| Compound | Symmetry | System | lab value | Method | Remark | E_f [eV per atom] |
|---|---|---|---|---|---|---|
| RuCo7 | Amm2 | - | - | GGA-PBE | - | 0.1 |
| defect chalcopyrite ZnGa2S4 | - | - | - | GGA-PBE | - | -0.7 |
| MnFeAs | P-62m | - | - | GGA-PBE | - | -0.2 |
| Ge1 O8 Si1 Sn2 | I-4, no. 82 | - | - | MACE-MPA-0+D3(BJ) (machine-learned potential) | - | -2.1 |
| Hf1 N4 Ti1 Zr2 | Imma, no. 74 | Imma chemical order, 46% hetero-pairs | - | DFT-LDA | doubtful: it includes the strain energy of another functional's geometry | -2.1 |
| As1 Br1 Fe2 | R-3m, no. 166 | - | - | PET-OMat-S (machine-learned potential) | - | 0.1 |
| Lu1 Mn4 P12 | Im-3, no. 204 | - | - | GGA-PBE | - | -0.5 |
| rutile HfO2 | P42/mnm | - | HfO2 (phase not stated): formation enthalpy = -271 kcal/mol, or -3.92 eV/atom (298 K) | GGA-PBE | - | -3.4 |
| Cr1 O4 V1 | Cmmm, no. 65 | - | - | GGA-PBEsol | - | -2.2 |
| Ti4CdAlC2 | P-6m2 | - | - | GGA-PBEsol | doubtful: it includes the strain energy of another functional's geometry | -0.7 |
| Mo1 N2 W1 | P-3m1, no. 164 | - | - | optB88-vdW | - | -0.7 |
| B20 CoGe | - | - | - | DFT-LDA | - | -0.3 |